First-principles data

Crystal	Space group	System	Functional	Remark	Result
4H-SiC	P6_3mc	Ge-H pair (Ge_Si–H_i), on the quasi-cubic site of Si, net spin 1 μB at charge 0 and 0 μB at charge -1	r2SCAN	one charge is never the lowest (negative U); the pair isn't bound at some charges; from an extrapolated curve; such barriers missed their lab check, and real ones can be far lower	classical barrier to hole trapping by the defect in charge state -1, from configuration-coordinate curves 0.05 eV
monoclinic ZrO2	P2_1/c	Ag atom occupying a Zr lattice site, net spin 1 μB at charge 0 and 0 μB at charge -1	r2SCAN	one charge is never the lowest (negative U); the same atoms are lower as another defect; the host also self-traps holes; from an extrapolated curve; such barriers missed their lab check, and real ones can be far lower	classical barrier to hole trapping by the defect in charge state -1, from configuration-coordinate curves 0.09 eV; hole capture barrier from Marcus theory (initial charge state -1) 0.12 eV
corundum (Al2O3)	-	Zn-H pair (Zn_Al–H_i), net spin 0 μB at charge 0 and 1 μB at charge -1, in a metastable form at charge 0	HISS	one charge is never the lowest (negative U); one vibration describes it poorly; from an extrapolated curve; such barriers missed their lab check, and real ones can be far lower	Eb,n (classical, CC diagram, q = 0 before capture) 0.42 eV; Marcus barrier for conduction-band electron capture by the 0 charge state 0.24 eV
rutile TiO2	P42/mnm	vacancy of Ti, net spin 1 μB at charge -1 and 0 μB at charge -2, in a metastable form at charge -2	HISS	one charge is never the lowest (negative U); depends on the cell's size; the host also self-traps holes; from an extrapolated curve; such barriers missed their lab check, and real ones can be far lower	classical barrier to hole trapping by the defect in charge state -2, from configuration-coordinate curves 0.04 eV
diamond cubic Si	-	Ge-Si pair (Ge_Si–Si_i), net spin 0 μB at charge +2 and 1 μB at charge +1	r2SCAN	one charge is never the lowest (negative U); from an extrapolated curve; such barriers missed their lab check, and real ones can be far lower	Eb,n (classical, CC diagram, q = +2 before capture) 0.10 eV
HfZrO4	Pc	W on Hf's site next to interstitial H, net spin 2 μB at charge +1 and 1 μB at charge 0, in a metastable form at charge 0	r2SCAN	the host also self-traps holes; such barriers missed their lab check, and real ones can be far lower	classical barrier to hole trapping by the defect in charge state 0, from configuration-coordinate curves 2.23 eV
m-HfO2	-	Mg-Ti pair (Mg_Hf–Ti_Hf), net spin 0 μB at charge 0 and 1 μB at charge -1, in a metastable form at charge -1	DD-r²SCAN	one charge is never the lowest (negative U); from an extrapolated curve; such barriers missed their lab check, and real ones can be far lower	Eb,n (classical, CC diagram, q = 0 before capture) 0.42 eV
zinc-blende GaAs	-	S-vacancy pair (S_As–v_As), net spin 1 μB at charge +1 and 0 μB at charge 0	HISS	one charge is never the lowest (negative U); one vibration describes it poorly; from an extrapolated curve; such barriers missed their lab check, and real ones can be far lower	classical barrier to hole trapping by the defect in charge state 0, from configuration-coordinate curves 0.00 eV; hole capture barrier from Marcus theory (initial charge state 0) 0.00 eV